First-principles data

| Formula | Space group | Case | Functional | Remark | Result |
|---|---|---|---|---|---|
| TaGeSi | Fdd2 | - | GGA-PBE | doubtful: it includes the strain energy of another functional's geometry | ΔE_f -0.2 eV per atom |
| B1 YN | - | Y-site Zr, 6.25% Zr | r²SCAN | - | unit-cell edge length a 4.871 Å; mean dopant–neighbour distance over the 6 closest atoms 2.330 Å; ΔV_atom/V_atom -1.559 % |
| YInTeSe | R3m | (11-20) surface, 4.2 Å film | GGA-PBEsol | - | surface energy σ 0.4 J/m² |
| Bi2 S3 | - | S-site P (3-fold site) in a sheet, 4.76% P | LDA | - | calculated widest band gap in the vicinity of the Fermi level 0.819 eV; calculated energy gap between occupied and unoccupied states 0.000 eV |